Task: estimate the PBE0-D3(BJ) on r²SCAN+rVV10 geometries result for the reaction Si-N + NH3 → Si-NH2 + H-N of one molecule with one Si-N bond in hydrogenated a-SiCN containing 39 atom % H (Si36N22C28H54 supercell) (lowest value found among bonds of this type) (remark: barely checked against measurements; the glass is a bond-switching model; probably about 0.2 eV too low, to judge by coupled cluster on molecules).
Answer: TS energy (relative to the isolated molecule and bare glass) 0.70 eV

Task: estimate the DFT-r2SCAN result for an O atom (neighbours Zn at 1.88 Å (which has 4 O), Zn at 1.90 Å (4 O), In at 2.04 Å (3 O); 3.71 Å from the defect) at an O vacancy (charge +1; the missing O was bonded to 1 In and 2 Zn; nearest metals In at 1.7 Å, Zn at 2.1 Å, Zn at 2.7 Å, In at 3.6 Å and In at 3.6 Å) in a-InZnO (In:Zn = 5:1) (remark: a learned potential made the glass; this form is never the stable one in HSE06).
Answer: s contribution to the local spin moment in the PAW sphere 0.003 electrons and p component of the local spin magnetization in the PAW sphere 0.055 electrons

Q: What does RPBE//r²SCAN+rVV10 give for the reaction O-H* + SiMe2(NMe2)2 → O-SiMe2(NMe2)* + HNMe2 (SiMe2(NMe2)2 = bis(dimethylamino)dimethylsilane) on disordered RuO2 layer on Ru(0001), with 3.8 OH per nm² (a model of ruthenium's native oxide) (supercell area of 1.57 nm²) (remark: not checked against measurements; its electronic state is in doubt; one patch of a glass that a learned potential made)?
A: The energy of the separated products relative to the separated reactants is -0.34 eV.

Task: estimate the ωB97X-D3(BJ) result for the initial complex of TaF5 with SiH2Cl2 on the gas-phase ligand-exchange pathway to TaClF4 + SiH2ClF (S = 0).
Answer: distance between the Si and F atoms that become bonded in the reaction 2.77 Å and Si-F Mayer bond order (bond formed by the reaction) 0.05